{"formula": "Ag2GaAlSe4", "sg": "I-4", "xc": "PET-OMat-S+D3(BJ) (machine-learned potential)", "volume [Å³ per atom]": 24.5}
{"formula": "CaInCl3", "sg": "Cmcm", "xc": "GW (G0W0 from r2SCAN)", "calculated band gap [eV]": 5.38}
{"formula": "Sc4Co", "sg": "I4/m", "case": "+1% biaxial (100) strain at constant perpendicular cell length", "xc": "r²SCAN", "mean distance to the nearest neighbour [Å]": 2.706, "shortest distance from Co to its first shell of neighbours [Å]": 2.705, "longest distance from Co to its first shell of neighbours [Å]": 2.707}
{"formula": "Mn2OsSi", "sg": "Pmmm", "xc": "OFR2", "remark": "doubtful", "density of states within about 0.2 eV of the Fermi level [states/eV per atom]": 0.442, "mean Fermi velocity [10⁵ m/s]": 2.882, "spin polarisation near the Fermi level [%]": 92.86, "largest spin moment on one atom [μB]": 2.852}
{"formula": "Hf2N2S", "sg": "Immm", "case": "-3.6% [010] uniaxial strain, lateral dimensions fixed", "xc": "PBEsol", "mean distance to the nearest neighbour [Å]": 2.183, "shortest distance from Hf to its first shell of neighbours [Å]": 2.076, "longest distance from Hf to its first shell of neighbours [Å]": 2.115}
{"formula": "In3AlAs3Bi", "sg": "R3m", "xc": "PBEsol", "density of states within about 0.2 eV of the Fermi level [states/eV per atom]": 0.106, "shear modulus (Hill average) [GPa]": 21.27, "Young's modulus (Hill average) [GPa]": 56.06, "elastic constant C11 [GPa]": 81.98, "elastic constant C12 [GPa]": 37.43, "elastic constant C13 [GPa]": 32.59}
{"formula": "SrPbSSe", "sg": "R3m", "xc": "PET-OMAD-S (machine-learned potential)", "lowest optical phonon at the zone centre (negative if imaginary) [cm⁻¹]": 56.07, "mean lattice thermal conductivity at 300 K [W/(m K)]": 1.380, "lattice thermal conductivity across the c axis at 300 K [W/(m K)]": 1.331, "lattice thermal conductivity along the c axis at 300 K [W/(m K)]": 1.477, "mean lattice thermal conductivity at 300 K with a single isotope of each element [W/(m K)]": 1.384}
{"formula": "Si3Te4", "sg": "R-3m", "xc": "r2SCAN+rVV10", "energy of formation [eV per atom]": 0.10}
{"formula": "Cd2ZnS2Te", "sg": "I-4m2", "xc": "r²SCAN", "hole mass (harmonic mean over directions) [m_e]": 0.548}
{"formula": "MoNi2Al", "sg": "P4/mmm", "xc": "PBEsol", "density of states within about 0.2 eV of the Fermi level [states/eV per atom]": 0.768, "mean Fermi velocity [10⁵ m/s]": 3.865}
{"formula": "AlP", "sg": "P42/mnm", "case": "+1.5% biaxial strain in the (100) plane, other dimensions held", "xc": "r²SCAN", "mean distance to the nearest neighbour [Å]": 2.381, "shortest distance from Al to its first shell of neighbours [Å]": 2.381, "longest distance from Al to its first shell of neighbours [Å]": 2.409}
{"formula": "Cs2PbCl5Br", "sg": "I4mm", "xc": "PBEsol+D3", "mean electron mass [electron masses]": 0.37}
{"formula": "CdPtSn2O6", "sg": "Cmmm", "case": "at 6 GPa", "xc": "rev-vdW-DF2", "density of states within about 0.2 eV of the Fermi level [states/eV per atom]": 0.074}
{"formula": "Ni9CdIn2", "sg": "P-3m1", "case": "at the lattice parameters of Pt9CdIn2", "xc": "HISS", "net moment [μB per atom]": 0.73}
{"formula": "BaSrAg2Te2F2", "sg": "P4mm", "xc": "PBEsol", "calculated band gap [eV]": 1.41}
{"formula": "Y3Ru2Ni", "sg": "P4/mmm", "xc": "PBEsol", "lowest optical phonon at the zone centre (negative if imaginary) [cm⁻¹]": 67.56}
{"formula": "ZrTiW4", "sg": "F-43m", "xc": "LDA", "density of states within about 0.2 eV of the Fermi level [states/eV per atom]": 0.468}
{"formula": "magnesium fluorosilicate (MgSiF6)", "sg": "R-3", "xc": "r²SCAN", "remark": "without LO-TO splitting", "top optical phonon [cm⁻¹]": 728}
{"formula": "BaSrC2O6", "sg": "Pm", "xc": "B3PW91", "remark": "doubtful: it includes the strain energy of another functional's geometry", "energy of mixing from BaCO3 and SrCO3 in the P21/m structure [meV/atom]": 9.047}
{"formula": "TaNbPd", "sg": "P4/nmm", "xc": "r²SCAN", "density of states within about 0.2 eV of the Fermi level [states/eV per atom]": 0.733, "Drude plasma energy (mean over directions) [eV]": 4.984, "Drude plasma energy (in the basal plane) [eV]": 5.482, "Drude plasma energy (along c) [eV]": 3.797, "resistivity times mean free path, ρλ (mean over directions) [10⁻¹⁶ Ω m²]": 10.10, "resistivity times mean free path, ρλ (in the basal plane) [10⁻¹⁶ Ω m²]": 8.279}
{"formula": "Fe4PtNi", "sg": "Cmmm", "xc": "r²SCAN", "net moment [μB per atom]": 2.10}
{"formula": "Sr2TeBr2", "sg": "R-3m", "case": "+0.75% uniaxial strain along [0001]", "xc": "HSE06+D3", "calculated smallest direct gap [eV]": 4.010, "energy relative to the unstrained cell [meV/atom]": 0.016, "uniaxial stress, positive in tension [GPa]": 0.093}
{"formula": "LaAu2Sn2", "sg": "P2_1/m", "xc": "r²SCAN", "energy of formation [eV per atom]": -0.68}
{"formula": "Fe2Pd4CuPt", "sg": "Cmmm", "case": "at 12 GPa", "xc": "r²SCAN", "net moment [μB per atom]": 0.99}